* a-GaZnO (Ga:Zn = 1:5), Ga atom (neighbours O at 1.82, 1.84, 1.86 and 1.87 Å; nearest metal Zn at 2.87 Å), sample 7, generated by quenching, no defect introduced: r2SCAN ΔSCF (remark: not checked against measurements; a learned potential made the glass) Ga 2p core-level binding energy shift relative to the Ga average in the defect-free film 0.19 eV
* bare GaAs(110), surface As atom (bonded to 3 Ga, and to Ta of the adsorbate; 0.2 Å below the adsorbate-free surface's top heavy atom) beside intact adsorbed TaCl5, coverage 0.74 per nm²: r2SCAN+rVV10 minimum bond distance r_min(As–Ga) 2.44 Å, longest As–Ga bond length 2.49 Å, As(surface)-Ta(adsorbate) bond distance 2.79 Å
* amorphous InGaZnO4 (cooled at 3 K/ps), In atom (bonded to 5 O; 2.62 Å from the defect) (the higher in coupling of 2 such) at interstitial H (charge +1; as a hydroxyl; nearest metals In at 2.6 Å, In at 2.6 Å, In at 2.6 Å, Zn at 2.7 Å and Zn at 3.0 Å): HSE06 on r2SCAN geometries (remark: such values missed their lab check, which had only other elements; a learned potential made the glass) ¹¹⁵In quadrupolar coupling constant C_Q -222 MHz
* bare Ti(0001), ordered monolayer of the amine C18H39N (R-NH2 → RNH2*, R = octadecyl), 5.39 molecules per nm², 2 per cell: BEEF-vdW on rev-vdW-DF2 geometries (remark: this kind of calculation missed its lab check; r2SCAN+rVV10's magnetism here may be an artefact; such changes were mostly too negative; without spin, though the layer may be magnetic; its size may be too small, as electrons may leak into the layer) change in work function after coating (Δφ) -2.76 eV
* the reaction SiN(CH3)2* + H* → HN(CH3)2* + Si* on Si/Ti-terminated Ti5Si3(0001): harmonic transition-state theory on r2SCAN+rVV10//rev-vdW-DF2 (remark: the same calculation in rev-vdW-DF2 missed its lab check on barriers; run without spin, with rev-vdW-DF2's change with spin added; the program warned about an electronic state; the saddle is only one stage's, and another may be higher; a much lower path may exist; DFT didn't follow the whole path) log10 of the site-normalized forward rate constant in s⁻¹ at unit coverages, 200 °C -13.4, log10 of the site-normalized forward rate constant in s⁻¹ at unit coverages, 300 °C -8.7, log10 of the site-normalized forward rate constant in s⁻¹ at unit coverages, 400 °C -5.4, lg(k_rev/s⁻¹) at 300 °C, site-normalised, unit coverages 3.7
* pristine Pd(111), C atom (bonded to O and Mo, and to 2 Pd of the surface) of intact adsorbed Mo(CO)6, adsorbate coverage of 0.95 per nm²: PBEsol ΔSCF on r2SCAN+rVV10 geometries (remark: its lab check passed, but had no case like this; at best metastable, as a reacted form is lower) C 1s core-level binding energy relative to EF (calibrated against one experimental peak) 285.61 eV
* α-quartz SiO2 (space group P3221), N on O's site next to interstitial Li, net spin 1 μB at charge -1 and 0 μB at charge -2, in a metastable form at charge -2: DFT-HSE06 (remark: one charge is never the lowest (negative U); the pair isn't bound at some charges; such values missed their lab check) energy released on relaxing charge state -1 from the equilibrium geometry of charge state -2 to its own 2.29 eV, Huang–Rhys factor in charge state -1, starting from the geometry of charge state -2 77, energy of the effective phonon mode at charge -1, 1D configuration coordinate for the -1/-2 transition 26 meV, energy of the effective phonon mode at charge -2, 1D configuration coordinate for the -1/-2 transition 43 meV, PL FWHM (0 K, hole capture, initial charge -2) 0.74 eV
* 4H-silicon carbide, defect pair of Si-site As and Si-site vanadium, 4H polytype, charge 0, spin 1, on the hexagonal site of Si and the quasi-cubic site of Si, about Cs symmetry, nucleus: Si with 4 C at 1.84 to 1.90 Å, 3.1 Å from the atom with the most spin, mean of 2 alike: PBEsol on HSE06 geometries site spin magnetisation (Voronoi-cell integration) 0.012 electrons
* Lu-doped polar orthorhombic HfO2 (Pca2₁) with Lu on 6.25% of cation sites and charge-compensating vacancies on 1.56% of O sites, (001) film, 0% biaxial strain, Hf30Lu2O63 SQS cell, homogeneous polarization switching via Pbcm with O crossing the cation planes: DFT (LDA) (remark: the same calculation in r2SCAN+rVV10 missed its lab check; real films switch at far lower fields) theoretical intrinsic coercivity from the steepest slope of the polarization-reversal path, forward 20.0 MV/cm, ideal coercive field from the steepest point of the switching energy profile, backward 19.4 MV/cm
* bare a-Al2O3 slab, reaction AlCl3(CO)* + CO(g) → AlCl3(CO)2* at a top Al atom (originally bonded to 3 O), 1.11 nm² surface cell: rev-vdW-DF2//r2SCAN+rVV10 (remark: not checked against measurements; a state may be metastable; one patch of a glass that a learned potential made) ligand uptake energy (negative = exothermic) 0.18 eV
* dissociation of adsorbed CH3CH2OH into adsorbed CH3CHOH and H on the Ru(0001) surface precovered with 1.9 MeCp ligands per nm², surface cell area 1.59 nm²: rev-vdW-DF2 (remark: not checked against measurements) ΔE_rxn (species adsorbed separately) -0.21 eV
* gaseous PtO2, name: platinum dioxide: G0W0@ωB97X-D3(BJ)//ωB97X-D3(BJ) (remark: not checked against measurements) ionisation energy of occupied level 1, counted from the highest, degenerate levels grouped 11.3 eV, ionisation energy of occupied level 2, counted from the highest, degenerate levels grouped 13.3 eV, ionisation energy of occupied level 3, counted from the highest, degenerate levels grouped 13.3 eV, ionisation energy of occupied level 4, counted from the highest, degenerate levels grouped 13.5 eV, ionisation energy of occupied level 5, counted from the highest, degenerate levels grouped 16.6 eV, ionisation energy of occupied level 6, counted from the highest, degenerate levels grouped 17.6 eV